1. Hf3Zr3AgSb2 in P-62m: DFT (r2SCAN) E_form -0.5 eV atom⁻¹